Simulation summary

According to MACE-MPA-0 (machine-learned potential), orthorhombic Rb2Ag2HfSe4 (No. 21) has a formation enthalpy of -0.98 eV/atom.
According to PET-MAD-S 1.6 (machine-learned potential), SrCaMgH6 (P3m1) has a formation enthalpy of -0.48 eV/atom.
According to DFT (PBEsol), Mn2RhN (P-6m2) has a formation enthalpy of -0.35 eV/atom.
At the PET-OMAD-S (machine-learned potential) level, monoclinic PdGeSe4 (No. 10) (remark: doubtful: it includes the strain energy of another functional's geometry) shows a formation enthalpy of -0.26 eV/atom.
At the DFT (r2SCAN) level, rhombohedral PbCdSTe (No. 160) shows a formation enthalpy of -0.48 eV/atom.
At the DFT (r2SCAN) level, rhombohedral Mg4PdAu2 (No. 166) shows a formation enthalpy of -0.62 eV/atom.
According to DFT (PBEsol), tetragonal AgCo4 (No. 87) has a formation enthalpy of 0.27 eV/atom.
According to PET-OMAD-S (machine-learned potential), monoclinic CuAg2VS3Se (No. 8) has a formation enthalpy of -0.45 eV/atom.
According to DFT (r2SCAN), monoclinic Sn2ZnO2Cl2 (No. 12) (remark: doubtful: it includes the strain energy of another functional's geometry) has a formation enthalpy of -1.41 eV/atom.
At the r2SCAN+rVV10 level, Lu2Cu2SrPbSe6 (Amm2) shows a formation enthalpy of -1.46 eV/atom.
According to DFT (r2SCAN), tetragonal Ti4CN (No. 119) has a formation enthalpy of -1.11 eV/atom.
At the MACE-MPA-0 (machine-learned potential) level, trigonal In5AlSb3As3 (No. 156) shows a formation enthalpy of -0.17 eV/atom.
At the DFT (PBEsol) level, tetragonal Sr2ZrNi3Sb4 (No. 115) shows a formation enthalpy of -0.59 eV/atom.
According to DFT (LDA), tetragonal MgAg5Al4 (No. 123) (remark: doubtful: it relaxed to a cell whose proportions differ from the given one's by over 8%) has a formation enthalpy of -0.12 eV/atom.
At the DFT (PBEsol) level, orthorhombic Cd3Cu2O5 (No. 71) shows a formation enthalpy of -0.80 eV/atom.
At the hybrid DFT (HSE06) level, hexagonal BaPdS3 (No. 194) (remark: doubtful: it includes the strain energy of another functional's geometry) shows a formation enthalpy of -0.99 eV/atom.